First-principles data

We ran RPBE//rev-vdW-DF2 on the reaction CH₃OH* + Br* → CH₃O* + HBr* on Mo(110) precovered with 5.3 Br per nm² (surface cell area 1.12 nm²) (remark: the layer rearranges into a higher form than its reference, and a lower one may exist) and found that its activation barrier from the separately adsorbed reactants is 1.55 eV and its reverse activation barrier from the separately adsorbed products is 0.60 eV.